First-principles data

Compound & Space group & Theory & Remark & Energy of mixing from KRbSn2O3 and KRbSn2S3 in the R-3m structure [meV/atom] \\
\hline
KRbSn2S2O & C2/m & hybrid DFT (HSE06) & doubtful: the cell and its end members may not have kept one structure & -6.826 \\